CaO, (001)-oriented slab, ~14 Å thick, outermost Ca replaced by Sr
functional: GGA-PBE
ionisation energy: 2.70 eV

orthorhombic MgGeN2 (100), 5.5-Å-thick slab
functional: AM05
remark: doubtful: it includes the strain energy of another functional's geometry
surface energy per unit area: 1.66 J m-2